{"compound": "At₂ClLa", "space_group": "#160", "method": "PET-MAD-S 1.6+D3(BJ) (machine-learned potential)", "volume [Å³ per atom]": 39.4}
{"compound": "double perovskite La₂LiNbO₆", "system": "-0.5% uniaxial deformation along [001]", "method": "r²SCAN", "volume [Å³ per atom]": 12.8}
{"compound": "LiSe₃Ta", "space_group": "#161", "method": "r²SCAN", "E_f [eV/atom]": -0.93}
{"compound": "chalcopyrite CuInS₂", "space_group": "#122", "system": "+3% uniaxial deformation along [100]", "method": "HSE", "computed lowest direct band-gap energy E_dir [eV]": 1.160, "experiment": "unstrained CuInS2 (chalcopyrite, I-42d): band gap = 1.55 eV (direct)"}